{"formula": "a-InGaZnO4 at a low density of 5.24 g/cm³", "case": "12 O atoms (those within 4 Å of the defect) at interstitial H (charge -1; as H on metal; nearest metals Ga at 1.6 Å, Zn at 2.4 Å, Zn at 2.4 Å, Zn at 2.8 Å and In at 3.0 Å)", "xc": "DFT-r2SCAN", "remark": "not checked against measurements; a learned potential made the glass; usually not the lowest form at this charge; without the cell's charged background, about 0.2 eV higher per unit of positive charge", "mean O 1s ΔBE (initial state, same atoms, defective minus defect-free) [eV]": -0.21}
{"formula": "TiN(111)–orthorhombic Hf0.5Zr0.5O2–TiN(111) sandwich structure with its oxygen content raised by 5.6 atoms/nm²", "case": "model's 24 O atoms bonded to two Hf and one Zr in the orthorhombic Hf0.5Zr0.5O2 in a stack", "xc": "PBEsol on r2SCAN geometries", "remark": "atoms' shifts narrowly missed their lab check; one small model of the interface; the oxide has a head-to-head domain wall; the shift's zero is unsure by a few tenths of an eV", "mean initial-state O 1s binding-energy shift (relative to the mean line 3 to 5.5 Å from the metal in the orthorhombic Hf0.5Zr0.5O2) [eV]": -0.35, "lowest initial-state O 1s binding-energy shift (relative to the mean line 3 to 5.5 Å from the metal in the orthorhombic Hf0.5Zr0.5O2) [eV]": -0.55, "highest initial-state O 1s binding-energy shift (relative to the mean line 3 to 5.5 Å from the metal in the orthorhombic Hf0.5Zr0.5O2) [eV]": -0.08}
{"formula": "amorphous In-Ga-Zn oxide (In:Ga:Zn = 1:3:2)", "case": "13 O atoms (those within 4 Å of the defect) at an O vacancy holding one H (charge +1; as H on metal; the missing O was bonded to 2 Ga and 1 Zn; nearest metals Ga at 1.7 Å, Zn at 1.9 Å, Ga at 2.1 Å, Ga at 2.9 Å and In at 3.5 Å)", "xc": "DFT-r2SCAN", "remark": "not checked against measurements; a learned potential made the glass; without the cell's charged background, about 0.2 eV higher per unit of positive charge", "mean O 1s ΔBE (initial state, same atoms, defective minus defect-free) [eV]": -0.02}
{"formula": "ZrO2 on SiO2/Si(001)", "case": "model's 40 O atoms bonded to three Zr in the amorphous ZrO2 in a stack", "xc": "PBEsol on HSE06 geometries", "remark": "atoms' shifts narrowly missed their lab check; one small model of the interface; includes this model's interface dipole", "mean initial-state O 1s chemical shift referenced to the average binding energy in the interior of the amorphous SiO2 on the upper channel surface [eV]": -0.12, "minimum initial-state O 1s core-level shift relative to the mean binding energy inside the amorphous SiO2 on the top surface of the channel [eV]": -0.49, "highest O 1s binding-energy shift in the initial-state approximation, referenced to the average inside the amorphous SiO2 on top of the channel [eV]": 0.34}
{"formula": "a-HfO2-coated WS2 monolayer", "case": "model's 54 O atoms bonded to three Hf in the amorphous HfO2 in a stack", "xc": "PBEsol on HSE06+D3(BJ) geometries", "remark": "atoms' shifts narrowly missed their lab check; one small model of the interface", "mean initial-state O 1s BE shift vs. the mean line inside the a-HfO2 [eV]": -0.11, "min. initial-state O 1s CLS (vs. a-HfO2 interior average) [eV]": -0.62, "highest O 1s core-level BE shift excluding final-state effects, referenced to the mean line inside the amorphous HfO2 [eV]": 0.33}
{"formula": "W(110)/a-Al2O3/W(110) (+6.2 O/nm²)", "case": "model's 2 O atoms bonded to three Al and one W in the amorphous Al2O3 in a stack", "xc": "PBEsol on r2SCAN geometries", "remark": "atoms' shifts narrowly missed their lab check; one small model of the interface; the stack has a lower, rebuilt form; the shift's zero is unsure by a few tenths of an eV", "avg. initial-state O 1s BE shift vs. the mean BE in a-Al2O3, 3–5.5 Å from the metal [eV]": 0.27, "lower end of the range of initial-state O 1s XPS shifts relative to the mean line 3 to 5.5 Å away from the metal in amorphous Al2O3 [eV]": 0.26, "maximum initial-state O 1s core-level shift relative to the mean line in amorphous Al2O3 3 to 5.5 Å from the metal [eV]": 0.28}
{"formula": "amorphous In-Ga-Zn oxide (In:Ga:Zn = 2:1:1)", "case": "11 non-hydroxyl O atoms (those within 4 Å of the defect) at interstitial H (charge +1; as a hydroxyl; nearest metals Zn at 2.3 Å, In at 2.6 Å, In at 2.7 Å, In at 2.9 Å and In at 2.9 Å)", "xc": "DFT-r2SCAN", "remark": "not checked against measurements; a learned potential made the glass; without the cell's charged background, about 0.2 eV higher per unit of positive charge", "mean O 1s ΔBE (initial state, same atoms, defective minus defect-free) [eV]": 0.08}
{"formula": "amorphous In-Ga-O with In:Ga = 1:1", "case": "13 O atoms (those within 4 Å of the defect) at interstitial H (charge -1; as H on metal; nearest metals Ga at 1.8 Å, In at 2.0 Å, In at 2.7 Å, In at 3.1 Å and In at 3.4 Å)", "xc": "DFT-r2SCAN", "remark": "not checked against measurements; a learned potential made the glass; usually not the lowest form at this charge; includes a lasting rearrangement of the glass; without the cell's charged background, about 0.2 eV higher per unit of positive charge", "mean O 1s ΔBE (initial state, same atoms, defective minus defect-free) [eV]": 0.02}